V2FePd8 [C2/m] | DFT-r2SCAN | computed band gap 0.0 eV